We ran r²SCAN+rVV10 on TaNCl₂ (space group No. 176) and found that its ρ is 4.67 g cm⁻³, its ΔE vs. competing phases is 74 meV atom⁻¹ and its cohesive energy per atom is 5.38 eV/atom.
We ran r2SCAN on Ca₆NaCsSi₂As₂ (space group No. 10) and found that its ρ is 2.49 g cm⁻³ and its cohesive energy per atom is 3.21 eV/atom.